Simulation summary

| compound | symmetry | theory | computed band gap [eV] | measured |
|---|---|---|---|---|
| CSi4 | Imm2 | DFT (PBEsol) | 0.00 | Si0.8C0.2 (alloy, amorphous): band gap = 2.0 eV (film, plasma-deposited from SiH4 and C2H4) |